| crystal | system | functional | result |
|---|---|---|---|
| AlCl3 on alpha-cristobalite SiO2(101) bearing 4.9 surface Cl per nm² | adsorbed without dissociation, 0.61/nm² | r2SCAN+rVV10 | total Bader charge summed over the adsorbate atoms, net of nuclear charge 0.00 e; adsorbate-induced shift of the vacuum level 0.51 eV |
| TS3 for Ge–O cleavage by HF in the GeO2 cluster model GeCl(OH)2-OGeH3 in aqueous solution | 3 further explicit waters, etchant at 1 mol/L, associative path; at this point: Ge-O breaks | B3LYP-D4/C-PCM | Ge-O bond distance (bond to the leaving group) 2.619 angstrom; magnitude of the imaginary wavenumber 50 cm⁻¹ |